Calculated properties

MS1 predicts that In4GeSb2S (I-42m) has a V/N of 32 Å3/atom.

HSE06 gives tetragonal La6MnZnN2 (I4/mmm, No. 139) (-2.4% biaxial strain in the (110) plane) a computed bandgap energy of 0.0 eV.